Calculated properties

When cubic GaRu2W [Fm-3m] is calculated with GGA-PBEsol, the mean atomic volume is 14.0 Å3/atom.

We ran r²SCAN on triclinic Ag2BeGeTe3Se [P1] (remark: without LO-TO splitting) and found that its top zone-centre optical mode is 458 cm⁻¹.